At the LAK + Boltzmann transport with a constant mean free path level, Ni$_2$Ga (No. 194) (r²SCAN geometry) (remark: the same calculation in r2SCAN missed its lab check; the lattice has imaginary phonons at 295 K in one or more functionals; so anisotropic that a polycrystal's value can lie far from the mean) shows a 1/(e·abs(mean R$_H$)) at 295 K of 18.9 ×10²² cm⁻³ and a μ$_H$(295 K) per nm of mean free path of 0.282 cm² V⁻¹ s⁻¹.

According to HSE06 + Boltzmann transport with a constant mean free path, Ca$_2$In (No. 62) (r2SCAN-relaxed structure, b < a < c) (remark: the same calculation in r2SCAN missed its lab check) has a 1/(e·abs(mean R$_H$)) at 295 K of 2.03 ×10²² cm⁻³ and a μ$_H$(295 K) per nm of mean free path of 0.724 cm² V⁻¹ s⁻¹.

According to HSE06 + Boltzmann transport with a constant mean free path, LiCa$_2$Ge$_3$ (No. 58) (relaxed using the r2SCAN functional, c the shortest axis and b the longest) (remark: the same calculation in r2SCAN missed its lab check; so anisotropic that a polycrystal's value can lie far from the mean; numerically unsure, as it hardly conducts in one direction) has a 1/(e·abs(mean R$_H$)) at 295 K of 0.670 ×10²² cm⁻³.

At the LAK + Boltzmann transport with a constant mean free path level, Zr$_2$Au (No. 139) (r²SCAN geometry) (remark: the same calculation in r2SCAN missed its lab check; the lattice has imaginary phonons at 295 K in one or more functionals) shows a 1/(e·abs(mean R$_H$)) at 295 K of 1.30 ×10²² cm⁻³ and a μ$_H$(295 K) per nm of mean free path of 2.34 cm² V⁻¹ s⁻¹.

According to HSE06 + Boltzmann transport with a constant mean free path, Cu3Au-type TaIr$_3$ (r²SCAN geometry) (remark: the same calculation in r2SCAN missed its lab check) has a 1/(e·abs(mean R$_H$)) at 295 K of 14.7 ×10²² cm⁻³ and a μ$_H$(295 K) per nm of mean free path of 0.278 cm² V⁻¹ s⁻¹.

According to r²SCAN + Boltzmann transport with a constant mean free path, C15 Al$_2$Ca (No. 227) (r²SCAN geometry) (remark: this method missed its lab check) has a 1/(e·abs(mean R$_H$)) at 295 K of 1.96 ×10²² cm⁻³ and a μ$_H$(295 K) per nm of mean free path of 2.72 cm² V⁻¹ s⁻¹.

At the r²SCAN with spin–orbit coupling + Boltzmann transport with a constant mean free path level, La4Rh3 (I-43d) (r2SCAN structure) (remark: the same calculation in r2SCAN missed its lab check) shows a 1/(e·abs(mean R$_H$)) at 295 K of 6.26 ×10²² cm⁻³ and a μ$_H$(295 K) per nm of mean free path of 0.382 cm² V⁻¹ s⁻¹.

At the PBEsol + Boltzmann transport with a constant mean free path level, Ca$_3$Pd$_2$ (No. 148) (r²SCAN geometry) (remark: the same calculation in r2SCAN missed its lab check) shows a 1/(e·abs(mean R$_H$)) at 295 K of 4.10 ×10²² cm⁻³ and a μ$_H$(295 K) per nm of mean free path of 0.485 cm² V⁻¹ s⁻¹.

According to r²SCAN + Boltzmann transport with a constant mean free path, CsK$_2$ (No. 194) (r²SCAN geometry) (remark: this method missed its lab check; the bands' parts of the mean Hall coefficient nearly cancel, so unequal scattering could change even its sign) has a 1/(e·abs(mean R$_H$)) at 295 K of 1.30 ×10²² cm⁻³ and a μ$_H$(295 K) per nm of mean free path of 1.31 cm² V⁻¹ s⁻¹.

According to HSE06 + Boltzmann transport with a constant mean free path, Zr2Ag (I4/mmm) (r2SCAN structure) (remark: the same calculation in r2SCAN missed its lab check; the mean Hall coefficient's sign depends on the scattering that is assumed) has a 1/(e·abs(mean R$_H$)) at 295 K of 1.89 ×10²² cm⁻³ and a μ$_H$(295 K) per nm of mean free path of 1.66 cm² V⁻¹ s⁻¹.

According to PBEsol + Boltzmann transport with a constant mean free path, Ti$_2$P (No. 189) (r²SCAN geometry) (remark: the same calculation in r2SCAN missed its lab check) has a 1/(e·abs(mean R$_H$)) at 295 K of 1.85 ×10²² cm⁻³ and a μ$_H$(295 K) per nm of mean free path of 1.62 cm² V⁻¹ s⁻¹.

According to LAK + Boltzmann transport with a constant mean free path, LuRh (Pm-3m) (r2SCAN structure) (remark: the same calculation in r2SCAN missed its lab check; the mean Hall coefficient's sign depends on the scattering that is assumed) has a 1/(e·abs(mean R$_H$)) at 295 K of 11.0 ×10²² cm⁻³ and a μ$_H$(295 K) per nm of mean free path of 0.351 cm² V⁻¹ s⁻¹.

At the r²SCAN + Boltzmann transport with a constant mean free path level, Heusler Ni$_2$NbSn (r²SCAN geometry) (remark: this method missed its lab check; the lattice has imaginary phonons at 295 K in one or more functionals) shows a 1/(e·abs(mean R$_H$)) at 295 K of 1.97 ×10²² cm⁻³ and a μ$_H$(295 K) per nm of mean free path of 2.68 cm² V⁻¹ s⁻¹.

According to r²SCAN with spin–orbit coupling + Boltzmann transport with a constant mean free path, ZrSi2-type LuGe$_2$ (relaxed using the r2SCAN functional, c the shortest axis and b the longest) (remark: the same calculation in r2SCAN missed its lab check; so anisotropic that a polycrystal's value can lie far from the mean) has a 1/(e·abs(mean R$_H$)) at 295 K of 2.11 ×10²² cm⁻³ and a μ$_H$(295 K) per nm of mean free path of 2.26 cm² V⁻¹ s⁻¹.

At the PBEsol + Boltzmann transport with a constant mean free path level, YPd$_2$Si (No. 62) (r2SCAN-optimized geometry, lattice parameters a > b > c) (remark: the same calculation in r2SCAN missed its lab check; so anisotropic that a polycrystal's value can lie far from the mean) shows a 1/(e·abs(mean R$_H$)) at 295 K of 1.99 ×10²² cm⁻³ and a μ$_H$(295 K) per nm of mean free path of 1.08 cm² V⁻¹ s⁻¹.

According to HSE06 + Boltzmann transport with a constant mean free path, Hf$_3$P$_2$ (No. 62) (structure optimized with r2SCAN, axes chosen so that a > c > b) (remark: the same calculation in r2SCAN missed its lab check) has a 1/(e·abs(mean R$_H$)) at 295 K of 0.476 ×10²² cm⁻³ and a μ$_H$(295 K) per nm of mean free path of 4.61 cm² V⁻¹ s⁻¹.